Formula	Symmetry	Theory	Bulk elastic modulus [GPa]
strontium cerium copper germanide (SrCeCu2Ge2)	P-3m1	r²SCAN	70
yttrium iridium boride (Y2Ir5B4)	Fmmm	r²SCAN	232